{"compound": "NaBrO₃", "space_group": "P2₁3", "method": "DFT-HSE06", "calculated least direct gap [eV]": 6.35}